Calculated properties

NiCuAl [Cm, No. 8] | r²SCAN | mean density of states in a window of roughly ±0.2 eV centred on E_F 0.486 states/eV per atom